Calculations on LaAuSn (P63mc) (-1% biaxial strain in the (0001) plane) with vdW-DF yield an energy relative to the unstrained structure of 2.353 meV atom⁻¹ and an average in-plane normal stress (+ tensile, − compressive) of -1.168 GPa.
With r2SCAN meta-GGA, we obtain for Ni2 Rh1 Ta1 (No. 123) a Debye temperature from elastic wave velocities of 436.0 K.
Calculations on Cl1 O3 Sc1 Sr2 (No. 129) with DFT (PBEsol) yield an enthalpy of formation of -3.1 eV atom⁻¹.
With mBEEF, we obtain for Mo3 Zn1 (No. 223) an enthalpy of formation of 0.0 eV atom⁻¹.